Computed values

We ran LAK on r2SCAN geometries on an O atom (bonded to 1 In, 1 Ga and 1 Zn; 2.94 Å from the defect) at an O vacancy (charge +2; the missing O was bonded to 1 In and 2 Ga; nearest metals Ga at 1.9 Å, Ga at 2.0 Å, In at 2.6 Å, In at 3.0 Å and Zn at 3.5 Å) in low-density amorphous InGaZnO4 (5.24 g/cm³) (remark: such values missed their lab check; a learned potential made the glass) and found that its quadrupole coupling C_Q of ¹⁷O is 5.71 MHz.